{"compound": "TaN(100) (cubic, clean, distorted)", "system": "surface Ta atom (bonded to 5 N, and to Cl of the adsorbate; 0.7 Å below the adsorbate-free surface's top heavy atom; one of 2 alike) beside intact adsorbed TaCl5, surface coverage 0.65 nm⁻²", "method": "r2SCAN on r2SCAN+rVV10 geometries", "remark": "the thin slab distorts; the surface is metastable, as it has a lower form", "Bader charge on Ta in the ground state [e]": 1.96, "Bader charge on Ta in the core-hole state, including the charge of the hole [e]": 1.47}
{"compound": "clean (110) surface of tantalum", "system": "surface Ta atom (bonded to 10 Ta, and to C of the adsorbate; level with the adsorbate-free surface's top heavy atom) beside the adsorbed product of the step GaMe3 → GaMe2* + Me*, surface coverage 0.81 nm⁻²", "method": "r2SCAN on r2SCAN+rVV10 geometries", "remark": "the product may have lower forms", "Bader charge on Ta in the ground state [e]": 0.13, "Bader charge on Ta in the core-hole state, including the charge of the hole [e]": -0.56}